PBE+U gives Li₅CoCl₈ (space group Immm, No. 71) a volume of 20 Å³/atom. r2SCAN+U+rVV10 gives K2MnCl3 (space group C2/m) a volume of 30 Å³/atom. r2SCAN predicts that CaBe₄CN₂ (space group R3̄m, No. 166) has a volume of 8 Å³/atom. r2SCAN gives Na3Pt4Ge4 (space group I-43m) a volume of 20 Å³/atom. PBE gives Na₉(N₃)I₈ (space group Immm, No. 71) a volume of 31 Å³/atom. r2SCAN gives rock-salt lutetium bismuthide (space group Fm3̄m, No. 225) a volume of 30 Å³/atom. r2SCAN+rVV10 predicts that HfZrCl₆ (space group P31m, No. 157) has a volume of 26 Å³/atom. r2SCAN predicts that Ti₃Ru₃Ge₂P (space group P6̄2m, No. 189) has a volume of 14 Å³/atom.